[PBEsol] rhombohedral Rb₄HgP₂ in R3̄m, no. 166: bulk modulus = 16 GPa
[SG4] TaWTi in Amm2 (remark: doubtful: it includes the strain energy of another functional's geometry): formation energy = 0.0 eV per atom
[PBEsol] triclinic AgInGeTe₃S in P1, no. 1 (remark: doubtful): hole mass (harmonic mean over directions) = 0.243 m_e
[HSE06] orthorhombic CoRh₂Zn in Cmmm, no. 65, on the lattice of IrRh2Zn (remark: doubtful): lowest optical phonon at the zone centre (negative if imaginary) = 95.90 cm⁻¹